Simulation summary

C2H4S2 in Pna21, +1.5% shear, axes [010] and [100] by rVV10 -> shear stress 0.041 GPa
MoTa2O8 in Cmm2, +2.25% shear, axes [010] and [001] by SCAN -> shear stress 0.998 GPa
Nb13LiO33 in C2/m, +2.25% shear, axes [100] and [010] by PET-OMat-S+D3(BJ) (machine-learned potential) -> shear stress 0.320 GPa